First-principles data

Crystal, Space group, System, Theory, Remark, Energy of formation [eV]
CaPt2ZnSi, #129, "neutral Pt on the Si site (Pt_Si), 30-atom cell, μi = μi(pure element)", SOGGA, doubtful: it includes the strain energy of another functional's geometry, 1.64
In3AlP2As2, #5, "neutral As vacancy (V_As), 32-atom cell, μi = μi(pure element)", r2SCAN meta-GGA, -, 3.09
Ge5Si7, #3, "neutral Si vacancy (V_Si) (site 2 of 5), 48-atom supercell, Ge-rich conditions", WC, doubtful: it includes the strain energy of another functional's geometry, 2.98
Y2ZnSb4, #115, "neutral Zn on the Sb site (Zn_Sb) (site 2 of 3), 28-atom cell, μi = μi(pure element)", HSE06 hybrid DFT, doubtful: it includes the strain energy of another functional's geometry, 0.53
MgYZn4, P6/mmm, "neutral Y vacancy, 36-atom cell, from the pure elements", MS-PBEl, doubtful: it includes the strain energy of another functional's geometry, 3.48
Ba2CaTaO6, #12, "neutral Ba vacancy (V_Ba), 30-atom cell, μi = μi(pure element)", TM, doubtful: it includes the strain energy of another functional's geometry, 9.25
Ga6As5Sb, #156, "neutral Ga vacancy (V_Ga) (site 6 of 6), 36-atom cell, μi = μi(pure element)", DFT (PBEsol), doubtful, 2.98
SrMg11Ni, C2/m, "neutral Ni vacancy, 52-atom cell, from the pure elements", r2SCAN meta-GGA, -, 0.81